Simulation summary

DFT (r2SCAN) run on Ag2CdSiTe2Se2 (P1) finished: ρ_calc = 5.60 g/cm^3, formation energy ΔEcp relative to the most competing phases = 47 meV atom⁻¹, cohesion energy = 2.96 eV/atom
DFT (r2SCAN) run on pyrite-type IrO2 finished: ρ_calc = 12.78 g/cm^3, cohesion energy = 5.14 eV/atom, N(EF) = 0.48 per eV per atom [experiment: IrO2 (P42/mnm): density = 11.7 g/cm³; IrO2 (tetragonal, P42/mnm): cohesive energy = 4.6736 eV per atom (0 K)]
r2SCAN+rVV10 run on ScMg2Sn (P4/mmm) finished: ρ_calc = 4.10 g/cm^3, formation energy ΔEcp relative to the most competing phases = -8 meV atom⁻¹, cohesion energy = 3.25 eV/atom, N(EF) = 0.35 per eV per atom
DFT (r2SCAN) run on HfZr5C4 (C2/m) finished: ρ_calc = 7.30 g/cm^3, formation energy ΔEcp relative to the most competing phases = 63 meV atom⁻¹, cohesion energy = 7.36 eV/atom, N(EF) = 0.41 per eV per atom
DFT (r2SCAN) run on NaSc2AsTe2 (R-3m), no spin finished: ρ_calc = 4.76 g/cm^3, cohesion energy = 4.20 eV/atom, N(EF) = 0.039 per eV per atom
DFT (r2SCAN) run on ZnGa2S4 (P-42m) finished: ρ_calc = 3.81 g/cm^3, formation energy ΔEcp relative to the most competing phases = 9 meV atom⁻¹, cohesion energy = 3.59 eV/atom [experiment: ZnGa2S4 (defect chalcopyrite, I-4): density = 3.8 g/cm³ (structure uncertain)]
DFT (r2SCAN) run on SrCdZn2O4 (I-42m) finished: ρ_calc = 5.53 g/cm^3, formation energy ΔEcp relative to the most competing phases = 126 meV atom⁻¹, cohesion energy = 3.88 eV/atom
r2SCAN+rVV10 run on Be2Ge2As3P (C2) finished: ρ_calc = 4.57 g/cm^3, formation energy ΔEcp relative to the most competing phases = 3 meV atom⁻¹, cohesion energy = 3.84 eV/atom
DFT (r2SCAN) run on Pd3Se8 (R-3) finished: ρ_calc = 6.67 g/cm^3, formation energy ΔEcp relative to the most competing phases = 32 meV atom⁻¹, cohesion energy = 3.19 eV/atom, N(EF) = 0.58 per eV per atom
DFT (r2SCAN) run on TaNbCo (Fmmm) finished: ρ_calc = 12.00 g/cm^3, formation energy ΔEcp relative to the most competing phases = 0 meV atom⁻¹, cohesion energy = 6.51 eV/atom, N(EF) = 0.79 per eV per atom
r2SCAN+rVV10 run on InSiTe3 (R-3) finished: ρ_calc = 5.58 g/cm^3, formation energy ΔEcp relative to the most competing phases = -39 meV atom⁻¹, cohesion energy = 3.29 eV/atom
DFT (r2SCAN) run on Ag2Ga2TeS3 (C2) finished: ρ_calc = 5.10 g/cm^3, formation energy ΔEcp relative to the most competing phases = 25 meV atom⁻¹, cohesion energy = 3.34 eV/atom